DFT results

We ran r²SCAN on Fr2KCdF6 (I4/m) and found that its lattice constant a is 6.629 Å and its lattice constant c is 9.378 Å. When K2Cu3Se4O12 (P-1) is calculated with r²SCAN, the lattice constant a is 5.434 Å, the lattice constant b is 7.234 Å and the lattice constant c is 8.378 Å.